Computed values

(1̄11) facet of monoclinic HfO₂ bearing 2.3 terminal and 2.3 bridging hydroxyl (OH) groups per square nanometer, reaction O-H* + Ru(EtCp)2 → O-Ru(EtCp)* + EtCpH (Ru(EtCp)2 = bis(ethylcyclopentadienyl)ruthenium) at a full inhibitor layer of (dimethylamino)trimethylsilane (bound by SiMe3(NMe2) + H* → SiC3H9* + C2H7N; 3.1 per nm²), in-plane cell area 1.31 nm² by r²SCAN+rVV10 (remark: not checked against measurements; from a constrained structure, not a true saddle) => E_TS relative to the separated reactants 5.57 eV, change in transition-state energy due to the inhibitor (inhibited − uninhibited, most favorable site on each) 4.65 eV